Zr$_{2}$Al in I4/mcm, under uniaxial strain of +3% in the [100] direction / EAM (force field) (remark: without LO-TO splitting) / maximum zone-center phonon frequency (no LO-TO splitting): 358 1/cm
Hf3TiC2N2 in P4mm / MACE-MPA-0 (machine-learned potential) / lowest Γ-point phonon frequency excluding acoustic modes (imaginary reported as negative): 101.6 1/cm
NbIr$_{2}$Ga in I4/mmm / PBEsol / N(E) within ~0.2 eV of E$_{F}$: 0.349 states/eV per atom / average Fermi velocity: 3.927 10⁵ m/s / Hill-averaged shear modulus G$_{H}$: 81.48 GPa / E$_{Hill}$: 222.1 GPa / elastic stiffness constant C$_{11}$: 327.2 GPa / elastic stiffness constant C$_{12}$: 257.8 GPa
ordered In$_{0.6}$Al$_{0.4}$As$_{0.2}$Sb$_{0.8}$ in R3m / PBEsol / atomic volume: 31.1 Å^3/atom
YSc$_{5}$Se$_{3}$S$_{3}$ in Cm / r2SCAN+rVV10 / N(E) within ~0.4 eV of E$_{F}$: 0.311 states/eV per atom / mixing enthalpy with respect to R3m Sc$_{2}$SeS and R3m Y$_{2}$SeS: 20.62 meV/atom
WMoRu4Rh2 in Amm2 / r2SCAN / formation energy from the elements: -0.17 eV/atom
Nb$_{5}$Mo in Cmmm / r2SCAN+D3(BJ)-ATM / N(E) within ~0.4 eV of E$_{F}$: 1.156 states/eV per atom
ordered Zn$_{2}$PdGa$_{0.5}$Al$_{0.5}$ in P$\bar{6}$m2 / SevenNet-l3i5 (machine-learned potential) / elastic stiffness constant C$_{44}$: 12.82 GPa / ν$_{VRH}$: 0.414 / longitudinal acoustic velocity (polycrystalline average): 4.341 km s⁻¹ / v$_{t}$ (polycrystal): 1.666 km s⁻¹ / θ$_{D}$ from elastic constants: 223.9 K
Cs$_{3}$AuIBr in Imm2 / MN15 (remark: doubtful: it includes the strain energy of another functional's geometry) / mixing enthalpy with respect to Immm Cs$_{3}$AuI$_{2}$ and Immm Cs$_{3}$AuBr$_{2}$: 3.519 meV/atom
PbSiO3 in Pm-3m, -4.5% biaxial strain in the (001) plane / PBEsol / lowest Γ-point phonon frequency excluding acoustic modes (imaginary reported as negative): -299.4 1/cm / mean clamped-ion dielectric constant: 6.136 / directionally averaged long-wavelength refractive index: 2.477; vs measured: unstrained PbSiO3 (monoclinic): refractive index 1.961 (at 589 nm, single value)
Y$_{2}$Zn$_{2}$NiPtGe$_{4}$ in C222 / PET-OMat-S (machine-learned potential) / K$_{0}$: 101 GPa
SrMgAuSiGe in C222$_{1}$ / r2SCAN+SOC / N(E) within ~0.4 eV of E$_{F}$: 0.229 states/eV per atom / mixing enthalpy with respect to I$\bar{4}$m2 SrMgAuSi$_{2}$ and I$\bar{4}$m2 SrMgAuGe$_{2}$: -2.582 meV/atom